Computed values

compound  symmetry  system  functional  calculated gap between the highest occupied and lowest unoccupied levels [eV]
pyrite PtN2  -  Mn incorporated on the Pt sublattice, 25% Mn substitution  LDA  0.000
In7P3As3Sb  Imm2  -  MS-PBEl  0.000